crystal  symmetry  method  theoretical E_g^SOC [eV]  measured
WO3  P21/c  r²SCAN+U  2.17  WO3 (phase not stated): band gap 2.7 eV (indirect, approximate)